| Crystal | Method | Remark | Result |
|---|---|---|---|
| O diffusion along the Σ17 (410)[001] symmetric tilt grain boundary in fcc Cu | PBEsol | the same calculation in r2SCAN missed its lab check | Arrhenius activation energy for diffusion along [001], including any point-defect formation term 0.38 eV; Arrhenius activation energy for diffusion along [1$\bar{4}$0], including any point-defect formation term 1.31 eV; activation energy in the easiest direction minus the bulk value -0.19 eV; activation enthalpy of s·δ·D$_{gb}$ relative to volume diffusion, lowest-energy direction -1.47 eV |
| diffusion of tungsten atoms through the body-centred cubic molybdenum lattice | RPBE | the same calculation in r2SCAN missed its lab check | activation enthalpy of diffusion, including any defect formation enthalpy 4.21 eV |
| Ti diffusion along the Σ7 (21-30)[0001] symmetric tilt grain boundary in hcp Ru | r²SCAN | this method missed its lab check | Arrhenius activation energy for diffusion along [4$\bar{5}$10], including any point-defect formation term 3.85 eV |